## ZrGeO4 (zirconium germanate) (P21/c), (010) surface, t_film = 7.0 Å
WC results
ionization potential (IP): 7.39 eV

## ThCs2I6 (P-3m1), (10-10) surface, t_film = 21.7 Å
HISS+SOC results
ionization potential (IP): 6.40 eV

## MgZnTe2 (Pna21), (010) surface, 8.9 Å film
vdW-DF3-opt2 results
ionization potential (IP): 5.76 eV

## Cs2GeBr6 (Fm-3m), (110) surface, t_film = 15.1 Å
BLYP+D3(BJ) results
ionization potential (IP): 5.92 eV

## NbCs2SeCl5 (I4mm), (100) surface, t_film = 10.9 Å
r2SCAN results
ionization potential (IP): 6.50 eV

## MgBiS2Br, (100) film, about 13 Å thick (on the ordered crystal's own axes), with In for the outermost Bi
r2SCAN results
ionization potential (IP): 5.54 eV

## KO3I (P21/m), (010) surface, t_film = 9.6 Å
HSE06@PBE results
ionization potential (IP): 7.30 eV

## Ruddlesden-Popper barium orthostannate, (100) surface, t_film = 6.2 Å
HSE06 results
ionization potential (IP): 4.68 eV

## Bi2STeI2 (Pm), sheet, 3 layers
r2SCAN+D3(BJ) results
remark: doubtful
ionization potential (IP): 6.36 eV

## Cs2UO4 (cesium monouranate) (I4/mmm), (100) surface, t_film = 10.9 Å
HSEsol results
ionization potential (IP): 4.23 eV

## TiHf2S6 (P-31m), sheet, 2 layers
r2SCAN results
ionization potential (IP): 6.51 eV

## CaZrO3 (calcium zirconium oxide) (Cmcm), (010) surface, t_film = 20.7 Å
r2SCAN+D3(BJ) results
ionization potential (IP): 3.15 eV

## ordered HfS1.5Se0.5 (Pm), 2D slab, 4-layer stack
HSE06+D3 results
remark: doubtful
ionization potential (IP): 6.62 eV

## BaCrS2 (P4/nmm), (100) surface, 6.8 Å film
HISS results
ionization potential (IP): 3.94 eV

## ordered Cd0.25Zn0.75Te (R3m), (11-20) surface, t_film = 10.9 Å
HISS results
ionization potential (IP): 5.97 eV

## ordered PbS0.5Te0.5 (C2/m), (001) surface, t_film = 21.5 Å
PBEsol results
ionization potential (IP): 4.08 eV